First-principles data

## trigonal Co6Cu [P-3m1, no. 164]
DFT-PBEsol results
crystallographic density Dx: 9.438 g/cm³
mean distance to the closest neighbouring atom: 2.419 Å
length of lattice vector a: 2.458 Å
c lattice constant: 28.05 Å
average Cu-site bond length (12 nearest neighbors): 2.495 Å